HSE06 gives N on O's site near the interface of amorphous HfO2 on amorphous InGaZn4O7 (6.5 Å into the amorphous InGaZn4O7 from interface 2, at a site bonded to 1 Ga + 1 In + 2 Zn) (remark: one site in one model; a metastable level; the glass itself may hold the carrier; includes a wider rearrangement of the stack; not converged with the cell's size; an unsure charge correction; this method missed its lab check) a trap energy ET − EV for the +4/+3 transition, with respect to the a-InGaZn4O7 valence band of 1.82 eV, an E_CBM(a-InGaZn4O7) − ε(+4/+3) of 0.66 eV, a trap energy ET − EV for the +4/+3 transition, with respect to the a-HfO2 valence band of 1.85 eV, an E_CBM(a-HfO2) − ε(+4/+3) of 3.70 eV, a trap energy ET − EV for the +3/+2 transition, with respect to the a-InGaZn4O7 valence band of 1.82 eV and an E_CBM(a-InGaZn4O7) − ε(+3/+2) of 0.65 eV.

HISS predicts that N_O defect near the interface between amorphous Al2O3 and the amorphous InGaZn4O7 beneath it (0.3 Å from interface 1 on the amorphous Al2O3 side) (remark: one site in one model; the same calculation in HSE06 missed its lab check) has a trap energy ET − EV for the +1/-1 transition, with respect to the a-InGaZn4O7 valence band of 1.67 eV.